Crystal & Space group & Theory & Longitudinal wave speed c$_L$ in a polycrystal [km/s] & Isotropic aggregate V$_S$ [km/s] & Debye temperature (elastic) [K] \\
\hline
Mg6Te5S & P31m & DFT (PBEsol) & 3.916 & 1.827 & 194.4 \\